First-principles data

AlPd$_6$La$_2$(10-10) (P-3m1, No. 164), film 19.8 angstroms in thickness / SevenNet-l3i5 (machine-learned potential) / surface energy per unit area 0.94 J/m²
AlGaInP$_3$(010) (Cc, No. 9), film 11.9 angstroms in thickness / DFT-PBEsol / surface energy per unit area 0.88 J/m²
NaAgC2 (P4/mmm), (110) surface, 15.8 Å film / PBEsol+D3(BJ) (remark: doubtful: it includes the strain energy of another functional's geometry) / surface energy per unit area 0.36 J/m²
ordered Hf$_{0.5}$Ti$_{1.5}$Pd(110) (P4mm, No. 99), film 6.6 angstroms in thickness / DFT-HSE06 (remark: doubtful: it includes the strain energy of another functional's geometry) / surface energy per unit area 2.05 J/m²
Co3PdNi3 (I4mm), (100) surface, 3.8 Å film / WC (remark: doubtful: it includes the strain energy of another functional's geometry) / surface energy per unit area 2.78 J/m²
IrNaRb$_2$Cl$_6$(11-20) (P-3m1, No. 164), film 10.5 angstroms in thickness / DFT-r2SCAN / surface energy per unit area 0.19 J/m²
Hf$_2$Se$_3$(010) (C2/c, No. 15), film 16.7 angstroms in thickness / DFT-HSE06 (remark: doubtful: it includes the strain energy of another functional's geometry) / surface energy per unit area 0.59 J/m²
PbLi$_2$F$_6$(11-20) (P-31m, No. 162), film 7.6 angstroms in thickness / PET-MAD-S 1.6 (machine-learned potential) / surface energy per unit area 0.91 J/m²
La$_4$Mg$_3$Ge(110) (P4/mmm, No. 123), film 8.3 angstroms in thickness / DFT-HSE06 (remark: doubtful: it includes the strain energy of another functional's geometry) / surface energy per unit area 0.81 J/m²
HgGa4As4S (R3m), (11-20) surface, 8.0 Å film / AM05 (remark: doubtful: it includes the strain energy of another functional's geometry) / surface energy per unit area 0.53 J/m²
NiZrGeAs (P4/nmm), (100) surface, 3.7 Å film / DFT-HSE06 (remark: doubtful: it includes the strain energy of another functional's geometry) / surface energy per unit area 1.41 J/m²
Sc$_5$AsSe$_5$(100) (C2/m, No. 12), film 11.4 angstroms in thickness / DFT-HSE06 (remark: doubtful: it includes the strain energy of another functional's geometry) / surface energy per unit area 1.30 J/m²
CoTa(010) (Cmcm, No. 63), film 12.4 angstroms in thickness / DFT-PBEsol / surface energy per unit area 3.02 J/m²
TiSi2C3 (Imm2), (010) surface, 9.6 Å film / DFT-r2SCAN / surface energy per unit area 2.45 J/m²
Zn$_2$Ca$_3$Ge$_4$(010) (C2/m, No. 12), film 4.2 angstroms in thickness / optB88-vdW (remark: doubtful: it includes the strain energy of another functional's geometry) / surface energy per unit area 0.94 J/m²
In2AlPAs2 (P-3m1), (10-10) surface, 13.4 Å film / DFT-PBEsol / surface energy per unit area 0.69 J/m²